Computed values

According to DFT-r2SCAN, AgMgCa₃ in P2₁/m has an electrons per atom (filled shells, Ag 4d) of 9.9 and a band centre from the Fermi level (filled shells, Ag 4d) of -5.09 eV.

At the DFT-r2SCAN level, PtNiCa₂P₂ in Pmc2₁ shows a bulk modulus of 99 GPa.

At the DFT-r2SCAN level, IrZnLa₂O₆ in R3̄ shows a computed least direct gap of 0.16 eV.

At the r2SCAN+U level, CrSc₂F₈ in C2/m (remark: elastically unstable) shows an elastic constant (C11) of 195 GPa, an elastic constant (C12) of 59.4 GPa, an elastic constant (C13) of 83.5 GPa, an elastic constant (C22) of 188 GPa, an elastic constant (C23) of 38.1 GPa and an elastic constant (C33) of 97.1 GPa.

At the DFT-r2SCAN level, AlKRb₂H₆ in Fm3̄m shows a volume of 16 Å³ per atom.

At the DFT-r2SCAN level, Ca3TeO6 in R3 shows an energy of formation of -2.6 eV per atom.

According to DFT-r2SCAN, Fe₂Si (diiron silicide) in P3̄m1 (remark: metallic, and in good metals electrons carry most of the heat) has an electronic thermal conductivity by Wiedemann Franz at 300 K (PBEsol) of 29 W/(m K), a bulk over shear modulus of 1.62, a longitudinal sound speed of 7.74 km/s, a transverse sound speed of 4.50 km/s, a mean sound speed of 5.00 km/s, a Debye temperature of 678 K and a minimum lattice thermal conductivity of 1.9 W/(m K).

According to r2SCAN+rVV10, YIn3Te4 in R-3m has a computed band gap of 0.0 eV.